Q: What does r2SCAN+rVV10 give for a shorted capacitor of wurtzite Al0.67Sc0.33N (0001) between Al(111) electrodes (8 cation planes thick, ordered alloy with zigzag chains of the rarer cation, fcc Al strained to fit the film, abrupt single-domain model, with 1/3 F added for each outermost cation at its top interface, polarized toward the top interface) (remark: not checked against measurements; an electrode reconstructed)?
A: The out-of-plane polarization in the film's middle as a share of the bulk's is 98 %.

Q: What does rev-vdW-DF2 give for C2H4 adsorbate on a distorted, bare cubic TaN(100) slab (0.65 intact molecules per nm²) (remark: the same calculation in r2SCAN+rVV10 missed its lab check; the thin slab distorts; the surface is metastable, as it has a lower form)?
A: The adsorption energy (negative if bound) is -1.42 eV.

Q: What does rev-vdW-DF2 give for cleavage of bromine from surface-bound SiBr3CH3, with SiBr2CH3 and Br both staying adsorbed, on TaSi2(10-12) terminated by silicon (remark: not checked against measurements)?
A: The reaction energy (each species adsorbed separately) is -1.11 eV.

Task: estimate the HSE06 result for a vacant Si site near the SiO2/4H-SiC interface, SiO2 on both polar faces (1.3 Å from the SiO2/4H-SiC(000-1) interface (C face, interface 2), on the SiC side, site bonded to 4 C) (remark: one site in one model; the defect moves or rebonds away from this site).
Answer: net spin moment (charge state 0) 0.00 μB and shortest distance across the vacancy, C-C (charge state 0) 1.57 Å

Task: estimate the r2SCAN molecular dynamics result for the recoil ejection of N from the surface of bare AlN(10-10) (kick 50° from the outward normal at a random open azimuth to the N atom, which has 3 N-Al bonds to the surface and is outermost, 0.93 nm² cell at 0 K, one trajectory after a recoil of 10.58 eV).
Answer: rise of the N (at 88.5 fs) 3.56 Å

Q: What does r2SCAN molecular dynamics give for one impact of a neutral 14.3 eV Xe atom on bare Pt(111) surface (polar angle of incidence 45°, impact parameters of 1.37 Å and 0.74 Å with respect to two first-layer Pt atoms, surface temperature 0 K, depth counted downward from the top host atom) (remark: one trajectory, not a mean)?
A: The depth of the projectile (at 83.8 fs) is -1.86 Å, the depth of the projectile (at 91.5 fs) is -1.80 Å, the depth of the projectile (at 147.8 fs) is -2.28 Å, the depth of the projectile (at 202.4 fs) is -3.14 Å, the depth of the projectile (at 238.6 fs) is -3.74 Å and the depth of the projectile (at 293 fs) is -4.65 Å.

Q: What does PBEsol on r2SCAN geometries give for a Ta-on-Mo substitution (Ta_{Mo}) in dimolybdenum nitride (I41/amd) (rich conditions defined by equilibrium with the elemental solids or by vacancy formation energies falling to zero, other intermetallic or compound phases disregarded) (remark: not checked against measurements; the host's order may not be its lowest; the perfect host can distort, which makes this less sure)?
A: The solution energy (Mo-rich, Ta from bulk Ta) is -1.37 eV and the solution energy (N-rich, Ta from bulk Ta) is -1.67 eV.

Task: estimate the r2SCAN with a full core hole result for an O atom (neighbours Zn at 1.89 Å (which has 4 O), Ga at 1.97 Å (4 O), In at 2.37 Å (6 O), In at 2.37 Å (6 O); 1.89 Å from the defect) at an O vacancy (charge 0; the missing O was bonded to 1 In and 2 Ga; nearest metals Ga at 1.6 Å, Ga at 1.8 Å, In at 2.3 Å, Zn at 2.9 Å and Zn at 3.0 Å) in amorphous InGaZnO4 (1 eV broadening, energy scale calibrated to ZnO's measured peak) (remark: not checked against measurements; a learned potential made the glass).
Answer: peak cross-section of the O K-edge absorption (1st of 3 peaks) 0.99 Mb, peak cross-section of the O K-edge absorption (2nd of 3 peaks) 0.65 Mb and peak cross-section of the O K-edge absorption (3rd of 3 peaks) 0.73 Mb

Task: estimate the ωB97M-V//ωB97X-D3(BJ) result for the gas-phase dissociative electron attachment e⁻ + MeSO3H → SO2(OH)⁻ + CH3 (parent molecule: methanesulfonic acid) (remark: not checked against measurements).
Answer: thermochemical threshold energy at 0 K 0.03 eV

Q: What does ωB97M-V//ωB97X-D3(BJ) give for the gas-phase dissociation TiCl3(OSiH3)⁺ → TiCl3 + SiH3O⁺ (rearranged) (remark: not checked against measurements; unsure, as CCSD(T) disagrees; the ion is at best metastable)?
A: The dissociation energy at 0 K is -0.20 eV.

Q: What does r²SCAN give for a Ge–N defect pair (Ge_{Si}–N_{Si}) in elemental silicon (charge-state-specific ground-state geometry)?
A: The lowest principal value of the elastic dipole (positive if it expands the crystal) (charge -1, Fermi level at the valence band top) is -18.8 eV, the middle principal value of the elastic dipole (positive if it expands the crystal) (charge -1, Fermi level at the valence band top) is -18.8 eV and the highest principal value of the elastic dipole (positive if it expands the crystal) (charge -1, Fermi level at the valence band top) is 1.9 eV.

Q: What does rev-vdW-DF2 give for SiI3 adsorbed on Si/Ti-terminated Ti5Si3(0001) (remark: the program warned about an electronic state; some starts fell apart, so it may be short-lived)?
A: The shortest bond from adsorbate I to surface Ti is 2.93 Å, the shortest bond from adsorbate Si to surface Ti is 2.60 Å and the I-Si bond length within the adsorbate is 2.59 Å.

Q: What does r2SCAN+rVV10 give for antipolar orthorhombic Pbca Hf0.75Zr0.25O2 with 4.69% uncompensated O vacancies on the O sites (0 GPa, Hf24Zr8O61 quasirandom supercell, single configuration) (remark: not checked against measurements)?
A: The energy relative to the polar Pca21 phase is -18.7 meV per formula unit.

Task: estimate the HSE06 ΔSCF on r2SCAN+rVV10 geometries result for a surface Al atom (bonded to 3 F and 3 O; 1.6 Å below the surface's top heavy atom; one of 10 alike) of fluorinated α-Al2O3(1-102), with 8.2 terminal F and 8.2 bridging F per nm² (remark: its lab check passed, but had no case like this; the surface is metastable, as it has a lower form).
Answer: core-level Al 2p3/2 binding-energy shift (relative to the substrate's own line) 0.21 eV

Q: What does r2SCAN+rVV10 give for the 3-cation-layer brookite TiO2(111) slab in vacuum (Miller indices referred to a 9.2 × 5.4 × 5.1 Å cell, clean surface) (remark: not checked against measurements)?
A: The effective coordination number in cation layer 1 (counted from the surface, mean of both faces) is 4.8 and the effective coordination number in cation layer 2 (counted from the surface, mean of both faces) is 5.5.

Task: estimate the rev-vdW-DF2 result for the decomposition of surface-bound Al(CH3)Cl to surface-bound Al(CH3) and chlorine adatom on Co(0001) (remark: this method missed its lab check).
Answer: activation barrier from the adsorbed reactant 0.01 eV

Task: estimate the r²SCAN result for a Hf-on-Ti substitution (Hf_{Ti}) in rhombohedral barium titanium oxide.
Answer: Bader charge of the Hf atom (defect charge 0) 2.65 e

Q: What does r2SCAN+rVV10 give for the reaction [CHO2]* + Hf(NMe2)4 → NMe2* + [CHO2]Hf(NMe2)3* (Hf(NMe2)4 = tetrakis(dimethylamido)hafnium) at a full inhibitor layer of HCOOH (bound by HCOOH → CHO2* + ½ H2; 7.4 per nm²), less one molecule per cell, on bare W(110) surface (supercell area of 1.48 nm²) (remark: an unconfirmed saddle)?
A: The reacting Hf-O distance at the transition state is 2.21 Å, the reacting Hf-N distance at the transition state is 2.25 Å and the reacting N-W distance at the transition state is 2.85 Å.

Task: estimate the r2SCAN on r2SCAN+rVV10 geometries result for H dopant on the O site at the 180° (010) domain wall in orthorhombic Pca2_1 Hf0.5Zr0.5O2 (with the tetragonal pattern reversed and the polar layers in register, which is locally Pbca, cations ordered in planes that alternate along c, charge +1, defect at (0.25, 0.75, 0.25) of the non-polar parent's cell, 3-fold O site, one defect per 53 Å² of wall) (remark: not checked against measurements; uncorrected for its images' field, which can attract the wall).
Answer: binding energy to the wall (positive if they attract) 0.004 eV and size of its energy difference between the two domains 0.000 eV

Task: estimate the rev-vdW-DF2//r2SCAN+rVV10 result for the reaction 1/2 O2(g) → O(surface) on monolayer MoS2 with 5.7 O per nm² adsorbed (cell area 1.40 nm²) (remark: not checked against measurements; a rebuilt layer, which a real surface needn't reach).
Answer: mean reaction energy (from zero up to this coverage) -1.05 eV and mean reaction energy (from 2.9 per nm² up to this coverage) -1.58 eV

Task: estimate the LAK on r2SCAN geometries result for a Zn atom (bonded to 4 O at 1.97 to 1.99 Å) in a-InGaZnO (In:Ga:Zn = 1:3:6) (defect-free quenched configuration #4) (remark: such values missed their lab check; a learned potential made the glass).
Answer: quadrupole coupling C_Q of ⁶⁷Zn -9.8 MHz

Q: What does HSE06 (relaxed in HSE06) give for nitrogen incorporated in place of oxygen in an amorphous In-Zn-O network (In-to-Zn ratio of 1 to 3) (O site with initial bond lengths O–Zn 1.97, 1.99, 2.06 Å and O–In 2.22 Å, Fermi level at the CBM, chemical potentials from ½N2 and ½O2) (remark: a learned potential made the glass; not checked against measurements, and a related check on crystals missed; one site in one model)?
A: The formation energy (charge +1) is 5.38 eV, the formation energy (charge 0) is 4.72 eV and the formation energy (charge -1) is 3.85 eV.

Q: What does transition-state theory on optB88-vdW//r2SCAN+rVV10 give for tricarbonyl(trimethylenemethane)ruthenium adsorbed on a full inhibitor layer of butyltrihydroxysilane (bound by Si(nBu)(OH)3 + H* → SiC4H11O2* + H2O; 2.8 per nm²) on amorphous SiO2 with 4.1 OH per nm² (1.45 nm² cell, gas at 10 Pa) (remark: not checked against measurements; one patch of a glass that a learned potential made; the slab has a lower form; with estimated vibrations)?
A: The log10 of the equilibrium fractional coverage by the intact molecule, ignoring reactions (250 °C) is -5.7.

Q: What does B2GP-PLYP-D3(BJ)//ωB97X-D3(BJ) give for the gas-phase dissociation AlH3(NMe3) → AlH3 + NMe3 (remark: not checked against measurements)?
A: The bond dissociation energy at 0 K is 1.38 eV.

Q: What does ωB97M-V//ωB97X-D3(BJ) give for the gas-phase dissociation ZnEt(OEt)⁻ → ZnEt + OEt⁻ (remark: not checked against measurements; the ion is at best metastable)?
A: The dissociation energy at 0 K is 1.95 eV.

Task: estimate the r2SCAN+rVV10 result for a vacuum-separated Hf0.5Zr0.5O2 (001) slab containing 6 cation planes and constructed from the tetragonal structure (space group P42/nmc) (Miller indices referred to a 3.6 × 3.6 × 5.2 Å cell, alternating Hf and Zr planes, under -3% biaxial strain, clean surfaces) (remark: this method missed its lab check).
Answer: change from the bulk in the spacing between cation layers 1 and 2 (counted from the surface, mean of both faces) 2.0 %, change from the bulk in the spacing between cation layers 2 and 3 (counted from the surface, mean of both faces) 0.8 % and change from the bulk in the spacing between cation layers 3 and 4 (counted from the surface, mean of both faces) 0.5 %

Task: estimate the ωB97M-V//ωB97X-D3(BJ) result for the gas-phase dissociation Ta(NEt)Cl3⁻ → Ta(NEt)Cl2 + Cl⁻ (remark: not checked against measurements).
Answer: dissociation energy at 0 K 2.52 eV

Task: estimate the r2SCAN+rVV10 result for a C atom (bonded to 2 H and 2 C; one of 2 alike) of intact adsorbed tricarbonyl(1,3-cyclohexadiene)ruthenium on pristine TiN (100) facet (coverage = 0.86/nm2).
Answer: shortest bond length C-H 1.09 Å, longest bond length C-H 1.10 Å, shortest bond length C-C 1.51 Å, longest bond length C-C 1.53 Å and height above the adsorbate-free surface's top heavy atom 4.9 Å

Q: What does HSE06 give for Na hopping between interstitial positions in monoclinic gallia (path: the lowest for long-range travel along one line, charge +1) (remark: not checked against measurements)?
A: The migration barrier is 0.38 eV, the migration volume (positive if pressure raises the barrier) is 1.2 Å³, the slope of the migration barrier with tensile biaxial strain in the (001) plane is -9 meV/% and the slope of the migration barrier with tensile strain under uniaxial stress along [100] is -32 meV/%.

Q: What does optB88-vdW//rev-vdW-DF2 give for the decomposition of surface-bound C2H2 to surface-bound CHC and hydrogen adatom on Ru(0001) (remark: the same calculation in rev-vdW-DF2 missed its lab check)?
A: The activation barrier from the adsorbed reactant is 0.73 eV and the energy of the transition state relative to the gas-phase reactant is -2.27 eV.

Q: What does CCSD(T)//ωB97X-D3(BJ) give for the gas-phase dissociative ionization e⁻ + c-C5H10 → C5H9⁺ (SMILES [CH]1CCCC1) + H + 2 e⁻ (parent molecule: cyclopentane)?
A: The thermochemical threshold energy at 0 K is 11.26 eV.

Task: estimate the binary-encounter-Bethe (BEB) theory on Hartree-Fock orbitals with an ωB97M-V threshold result for gaseous WCl5(C2H4) (name: pentachloro(ethylene)tungsten) (remark: not checked against measurements; its ionization threshold is unsure; Hartree-Fock's electronic state may differ from DFT's).
Answer: electron-impact ionization rate coefficient (Maxwellian electrons, kT = 2 eV) 3.9e-16 m³/s, electron-impact ionization rate coefficient (Maxwellian electrons, kT = 3 eV) 3.7e-15 m³/s, electron-impact ionization rate coefficient (Maxwellian electrons, kT = 5 eV) 2.8e-14 m³/s and electron-impact ionization rate coefficient (Maxwellian electrons, kT = 10 eV) 1.6e-13 m³/s